DFT results

| Crystal | Symmetry | Method | Plasma energy ħω_p [eV] | Root mean square (RMS) electron velocity on the Fermi surface [×10⁵ m/s] | ρλ [×10⁻¹⁶ Ω m²] | Lowest free-carrier plasma energy [eV] | Highest plasma frequency ωp in any direction [eV] | Figure of merit ρλ along the optimal transport axis [×10⁻¹⁶ Ω m²] |
|---|---|---|---|---|---|---|---|---|
| Ni-Pt-Zn compound NiPt6Zn | P4/mmm, no. 123 | r²SCAN | 4.53 | 3.22 | 8.58 | 4.35 | 4.62 | 8.24 |
| Ni3Zn | I4/mmm | r²SCAN | 5.57 | 4.19 | 9.64 | 5.27 | 6.11 | 9.59 |